DFT results

DFT (r2SCAN) predicts that a (010)-oriented surface of Be$_{2}$PN$_{3}$ (#36) (Be$_{2}$PN$_{3}$ termination above Be$_{2}$PN$_{3}$) has a calculated surface bandgap E$_{g}$ of 3.40 eV.
r²SCAN with HSE06 band edges gives a $\mathrm{Mg_{Y}}$ center in Ba$_{2}$Y(CO$_{3}$)$_{2}$F$_{3}$ (#60) (remark: further charges may be stable) a trap level E$_{t}$ − E$_{v}$ (0/-1) of 2.12 eV and a trap depth E$_{c}$ − E$_{t}$ (0/-1) of 5.25 eV.